We ran r2SCAN+rVV10 on a surface O atom (bonded to Hf, and to Ta of the adsorbate; accepting an H bond from O; level with the adsorbate-free surface's top heavy atom) beside the adsorbed product of the step O-Ta(NtBu)(NEt2)2* + H2O → O-Ta(NtBu)(NEt2)(OH)* + HNEt2 (earlier: Ta(NtBu)(NEt2)3 binds at O-H and loses NEt2 as HNEt2) on monoclinic HfO2(-111) hydroxylated to 2.3 bridged and 2.3 terminal OH groups/nm² (coverage = 0.76/nm2) (remark: the product may have lower forms) and found that its d(O–Hf) is 2.10 Å, its r(O_surf–Ta_ads) is 1.85 Å and its H···A contact length of the accepted hydrogen bond (D = O) is 2.06 Å.

We ran TASK on r2SCAN geometries on SnO2 (P42/mnm) with I on 3.12% of the O sites (1.7×10²¹ cm⁻³) (periodic array of neutral dopants, at the undoped r2SCAN lattice, site symmetry m, no spin-orbit coupling) (remark: not checked against measurements; the host is distorted throughout the cell; another form is close in energy, and other methods may prefer it) and found that its calculated mean energy of the I p in-gap level relative to the valence band maximum is 0.49 eV, its calculated bottom of the I p level in the gap, above the valence band edge is 0.36 eV, its calculated top of the in-gap I p band, measured from the valence band maximum is 0.60 eV, its occupancy f of the I-p gap level is 100 % and its I localization of the in-gap I-p level is 31 %.

When a short-circuited CoAl/PbZr0.5Ti0.5O3/CoAl (001) heterostructure with Co-terminated CoAl and with PbZr0.5Ti0.5O3 in the tetragonal P4mm phase (17 cation planes thick, ending in PbO, ordered alloy, CsCl-type CoAl strained to fit the film, abrupt single-domain model) is calculated with PBEsol with a finer k-mesh on r2SCAN+rVV10 geometries (remark: the same calculation in r2SCAN+rVV10 missed its lab check; sensitive to spin; includes any change in the interface's bonding), the n-type SBH difference between polarization states (away from minus toward the electrode) is 0.73 eV.

When a H–Sc defect pair (H_i–Sc_Al) in AlN (total spin moment of 0 μB in the +1 charge state and 1 μB in the 0 charge state, with a metastable structure in the 0 charge state) is calculated with DD-r2SCAN (remark: one charge is never the lowest (negative U)), the transition level ε(+1/0) measured from the VBM is 5.31 eV and the transition level ε(+1/0) measured down from the CBM is 1.34 eV.

When an O atom (bonded to 4 In; to 3 In without the defect; 3.45 Å from the defect) at an O vacancy holding one H (charge -1; as H on metal; the missing O was bonded to 3 In; nearest metals In at 1.4 Å, In at 2.2 Å, In at 2.6 Å, In at 3.6 Å and Ga at 3.8 Å) in amorphous indium gallium zinc oxide with an atomic ratio of In:Ga:Zn = 4:1:1 is calculated with HSE06 on r2SCAN geometries (remark: such values missed their lab check; a learned potential made the glass; metals trap two of the electrons, and in HSE06 such forms are almost never as stable as charge +1; includes a lasting rearrangement of the glass), the ¹⁷O NMR quadrupolar coupling parameter C_Q is 3.17 MHz.

When antipolar orthorhombic (Pbca) HfO2 with Y on 6.25% of the cation sites and Mo on 3.12% of the cation sites (stress-free, one quasi-random Hf29Y2MoO64 cell) is calculated with PBEsol (remark: not checked against measurements), the total energy relative to the ferroelectric orthorhombic phase (Pca21) is -15.7 meV per formula unit.

We ran ωB97X-D3(BJ) on the gas-phase ligand exchange Ir(acac)(cod) + Al(CH3)3 → Ir(CH3)(cod) + Al(acac)(CH3)2 (acac: acetylacetonate, cod: 1,5-cyclooctadiene) and found that its S(TS) − ΣS(isolated starting reactants) at 298 K and 1 bar for step 1 of 2 on the singlet path is -203.7 J/(mol K) and its ΔZPE‡ relative to separated reactants (singlet path, step 1 of 2) is 5.6 kJ mol⁻¹.

We ran harmonic transition-state theory on r2SCAN+rVV10//rev-vdW-DF2 on the reaction Rh(CH2CHCH2)(CO)2* → Rh(CH2CHCH2)(CO)* + CO* on Si-terminated MnP-type RhSi(011) (axes b < a < c) precovered with 7.6 I per nm² (surface cell area 1.58 nm²) (remark: the same calculation in rev-vdW-DF2 missed its lab check on clean surfaces' barriers; an adsorbed state may be short-lived; may be too fast, as any rise to the separated fragments isn't counted) and found that its log10 of the rate constant of the forward reaction in s⁻¹ at 200 °C is 1.1, its log10 of the rate constant of the forward reaction in s⁻¹ at 300 °C is 3.3 and its log10 of the rate constant of the forward reaction in s⁻¹ at 400 °C is 4.8.